crystal; symmetry; case; functional; remark; result
Sc₂Se₃; Fddd; -; PET-OMAD-S (machine-learned potential); -; atomic volume 23.2 Å³/atom
BaSbSe2F; P21/c; -; rev-vdW-DF2; doubtful: it includes the strain energy of another functional's geometry; ΔHf -1.75 eV atom⁻¹
MgAl2B6; -; (10-10) film, about 14 Å thick ({11-20} on the underlying hexagonal axes), with In for the outermost Al; r²SCAN; -; electronic DOS in a window of about ±0.2 eV centered on the Fermi energy 0.157 states/eV per atom
ZnAgScY; F4̄3m; -; GGA-PBEsol; -; "electronic DOS in a window of about ±0.2 eV centered on the Fermi energy 0.975 states/eV per atom; average band velocity magnitude at EF 3.131 10⁵ m/s; isotropic shear modulus μ (Hill approximation) 31.32 GPa; Young's modulus (Voigt–Reuss–Hill average) 82.92 GPa; stiffness matrix element C11 106.7 GPa; stiffness matrix element C12 64.22 GPa"
PdMoHf₂(110) slab; P4/mmm; slab thickness = 7.0 Å; HSE; -; electronic DOS in a window of about ±0.2 eV centered on the Fermi energy 0.619 states/eV per atom
GaZn₂Ag; P4/mmm; Co_Zn, substitution level 1/16; BEEF-vdW; doubtful: the k-mesh, or the interpolation on it, may be too coarse; electronic DOS in a window of about ±0.4 eV centered on the Fermi energy 0.276 states/eV per atom
NiCoZr₄; Cmme; -; MACE-MPA-0 (machine-learned potential); -; Debye temperature (elastic) 252.8 K
AlRh₅Ti₄; P4/mmm; -; r²SCAN; -; atomic volume 14.4 Å³/atom